At the r2SCAN+rVV10 level, a top Pb atom (originally bonded to 7 F) carrying 1 Cl (the surface has 1 F fewer) on PbF2(111) in the β phase (lateral cell area of 1.35 nm²) shows a Bader net atomic charge (NAC) of Pb of 1.55 e, an outward displacement of the Pb atom of -0.16 Å, a shortest Pb–surface bond length of 2.40 Å and a number of surface bonds retained by the Pb atom of 6.